Simulation summary

1. sodium mercury fluoride Na2HgF4 (C2/m, No. 12), (010) facet, 8.5 Å thick layer: r²SCAN electron affinity 3.8 eV
2. magnesium boron nitride (P4/mmm, No. 123), (110) facet, 10.9 Å thick layer: mTASK electron affinity 0.9 eV
3. AsP3 (Cm, No. 8), nanosheet, layer count 1: r2SCAN+D3(BJ) (remark: doubtful) electron affinity 4.2 eV
4. Ca2CdAsBi (Cmc21), (010) surface, 8.1 Å film: HSE electron affinity 2.2 eV
5. tantalum tungsten molybdenum oxide Ta2WMoO11 (R3m, No. 160), nanosheet, layer count 1: r2SCAN+rVV10 (remark: doubtful) electron affinity 5.9 eV
6. InAlCl6 (C2), sheet, 1 layer: rVV10 electron affinity 4.4 eV
7. francium potassium arsenide FrK2As (Fm-3m, No. 225), (110) facet, 11.7 Å thick layer: r2SCAN+D4 electron affinity 1.9 eV
8. Mo2SSeTe2 (Cm), sheet, 2 layers: rVV10 (remark: doubtful) electron affinity 4.3 eV